r²SCAN predicts that Sr<sub>3</sub>Zn<sub>3</sub>BiAs<sub>2</sub>H<sub>3</sub> (space group R3) (external pressure of 7.5 GPa) has a frequency of the lowest Γ-point optical mode (negative values denote imaginary frequencies) of 79.92 cm^-1.
PBEsol predicts that Mg<sub>2</sub>Cd<sub>3</sub>S<sub>4</sub>Se (space group Imm2) (+0.75% (001) biaxial strain) has a frequency of the lowest Γ-point optical mode (negative values denote imaginary frequencies) of 39.41 cm^-1, an average ε<sub>∞</sub> of 5.492 and a long-wavelength refractive index n<sub>∞</sub> averaged over polarisation directions of 2.343.